[PBEsol] Mg₃La₂Co₂(100) surface (space group C2/m), 9.9 Å film: specific surface energy = 0.74 J m-2
[WC] VWMoGe₆(100) surface (space group Fmm2), 9.3 Å film: electron work function = 4.39 eV
[EV93] MgMnBi₂S₄Br₂ (space group C2/m), V_Br× defect, 30-atom cell (remark: not the ground state; doubtful: the moment doesn't fit the electron count, so bands are partly filled on this k-mesh): calculated largest energy gap near the Fermi level = 1.095 eV, calculated highest occupied to lowest unoccupied eigenvalue gap = 0.000 eV
[PBEsol] Sr₈Pd₅Au (space group I4̄), Ca_Sr defect (next to 1 Au and 2 Pd), 1 in 16: density of states within about 0.4 eV of the Fermi energy = 0.467 states/eV per atom
[r2SCAN] BaMg₂AgGe (space group I4mm), Si_Ge defect, 1 in 5: density of states within about 0.4 eV of the Fermi energy = 0.418 states/eV per atom
[PBEsol] MgY₃Ir₂RhZn₂ (space group Amm2): K_0 = 112 GPa
[r2SCAN] Ca₄Pd₂N (space group I4/mmm): density of states within about 0.4 eV of the Fermi energy = 0.424 states/eV per atom
[LDA] Mg₂MnI₆ (space group P3̄1m), nanosheet, 2 layers: E_vac − E_CBM = 4.34 eV
[r2SCAN] La2Pt3InGa4 (space group P-4m2), neutral Pt interstitial, 30-atom cell: max. displacement of host atoms = 0.465 Å
[r2SCAN] ScIn4GaN6 (space group Cm): unit-cell edge length a = 12.70 Å, cell parameter along the b axis = 3.472 Å, c lattice constant = 8.235 Å
[PBEsol] Al3InN4 (space group Amm2): S-wave velocity of the polycrystalline material = 4.277 km s⁻¹, elastic-constant Debye temperature T_D = 619.0 K
[PBEsol] InAl₄PSb₄ (space group I4̄): lowest zone-centre optic mode frequency (negative when imaginary) = 65.87 1/cm
[r2SCAN] Ta3V8Au (space group P3m1), neutral Ta vacancy (next to 1 Au, 3 Ta and 12 V), 36-atom cell: density of states within about 0.4 eV of the Fermi energy = 1.016 states/eV per atom
[r2SCAN] BaMoWO₆ (space group P312): cell volume per atom = 15.5 Å³/atom
[PBEsol] Ba₂MgH₆(111) surface (space group Fm3̄m), 18.4 Å film: E_vac − E_CBM = 1.21 eV
[revTPSS] Ti3Mo (space group Fm-3m) (remark: doubtful: it includes the strain energy of another functional's geometry): mixing enthalpy (reference states: Mo and Ti, both in space group Im3̄m) = -78.26 meV atom⁻¹
[r²SCAN+SOC] Y₂Pt₅Si₂ (space group P4/mmm), V_Y× defect (12-fold site), 36-atom cell: density of states within about 0.4 eV of the Fermi energy = 0.402 states/eV per atom
[PBEsol] scheelite LuVO₄, Er_V defect, 1 in 8: unit-cell edge length a = 5.012 Å, c lattice constant = 10.90 Å, mean dopant–neighbour distance over the 4 closest atoms = 2.034 Å, ΔV/V (per-atom volumes) = 1.966 %
[HSE06] Ti₃MoRh₂(101̄0) surface (space group P3̄m1), 11.3 Å film: density of states within about 0.2 eV of the Fermi energy = 0.278 states/eV per atom
[MGGAC] SrCa₄Mg(101) surface (space group P4/mmm), 11.6 Å film: density of states within about 0.2 eV of the Fermi energy = 1.021 states/eV per atom
[HISS] rhombohedral LiNbO₃ (space group R3c), Si_Li defect, 25% Si: calculated largest energy gap near the Fermi level = 3.307 eV, calculated highest occupied to lowest unoccupied eigenvalue gap = 1.869 eV, total spin magnetic moment of the cell = 3 Bohr magnetons, highest spin moment of any atom = 1.191 Bohr magnetons; vs lab value: undoped LiNbO3 (R3c): optical gap 3.8 eV (optical absorption)
[HSE06] Pt₅Cu₂Ga (space group Pbam): density of states within about 0.4 eV of the Fermi energy = 0.405 states/eV per atom
[r2SCAN] Sc₅Sb₂As₂S (space group Imm2): cell volume per atom = 22.1 Å³/atom
[rigid-ion Morse (force field)] K2NiF4-type Sr₂TiO₄(001) surface, 18.8 Å film: specific surface energy = 0.68 J m-2